Computed values

Zn3SeTe2 in P3m1 by DFT (PBEsol) => elastic constant C33 100.3 GPa, elastic constant C44 22.03 GPa, Poisson's ratio (Hill average) 0.298, longitudinal speed of sound in a polycrystal 3.941 km/s, transverse speed of sound in a polycrystal 2.113 km/s, elastic Debye temperature 237.1 K
1T-SnSe2 in P-3m1 by PBE+D3(BJ) => elastic constant C33 30.86 GPa, elastic constant C44 10.77 GPa